Calculated properties

Formula  Symmetry  Case  Method  Result
rhombohedral Ru$_4$Ir$_3$  R-3m, no. 166  -  DFT (PBE)  electronic density of states near the Fermi level (within about 0.2 eV) 0.924 states/eV per atom
hexagonal TaWCo$_6$  P-6m2, no. 187  -  DFT (PBE)  electronic density of states near the Fermi level (within about 0.2 eV) 0.942 states/eV per atom
trigonal NbMoN$_2$  P-3m1, no. 164  -  DFT (PBEsol)  electronic density of states near the Fermi level (within about 0.2 eV) 0.354 states/eV per atom
orthorhombic NaAuCl$_2$  Amm2, no. 38  under 1 GPa pressure  DFT (PBEsol)  electronic density of states near the Fermi level (within about 0.2 eV) 0.095 states/eV per atom
TaNbCN  P3m1  +1.2% biaxial strain in the (0001) plane  PW91  electronic density of states near the Fermi level (within about 0.2 eV) 0.651 states/eV per atom
monoclinic ordered PtPdGe$_{0.5}$Si$_{1.5}$  Pm, no. 6  -  SCAN  electronic density of states near the Fermi level (within about 0.2 eV) 0.256 states/eV per atom
tetragonal AgSbF$_2$Br$_2$  P4mm, no. 99  +1% biaxial strain parallel to (001)  PBE+D3(BJ)  electronic density of states near the Fermi level (within about 0.2 eV) 0.058 states/eV per atom; strain energy 0.405 meV atom⁻¹; average in-plane stress (σ$_{xx}$ + σ$_{yy}$)/2 (tensile > 0) 0.283 GPa
trigonal MoReS$_2$Te$_2$  P3m1, no. 156  -4.5% biaxial strain parallel to (0001)  PBE+D3(BJ)  electronic density of states near the Fermi level (within about 0.2 eV) 0.316 states/eV per atom; strain energy 49.49 meV atom⁻¹; average in-plane stress (σ$_{xx}$ + σ$_{yy}$)/2 (tensile > 0) -9.864 GPa
orthorhombic BaGe  Cmcm, no. 63  -  DFT (PBE)  electronic density of states near the Fermi level (within about 0.2 eV) 0.324 states/eV per atom; mean Fermi velocity ⟨v$_F$⟩ 3.344 10⁵ m/s
cubic TiC  Fm-3m, no. 225  lattice fixed to that of HfC  revPBE  electronic density of states near the Fermi level (within about 0.2 eV) 0.176 states/eV per atom; mean Fermi velocity ⟨v$_F$⟩ 5.356 10⁵ m/s
orthorhombic NbMo$_2$  Fmmm, no. 69  -  r2SCAN meta-GGA  electronic density of states near the Fermi level (within about 0.2 eV) 0.490 states/eV per atom; mean Fermi velocity ⟨v$_F$⟩ 8.074 10⁵ m/s
tetragonal Fe$_2$Ni  I4/mmm, no. 139  under 3 GPa pressure  DFT (PBEsol)  electronic density of states near the Fermi level (within about 0.2 eV) 0.798 states/eV per atom; mean Fermi velocity ⟨v$_F$⟩ 3.543 10⁵ m/s; spin polarization near E$_F$ -4.59 %; maximum site-projected spin moment 2.337 μB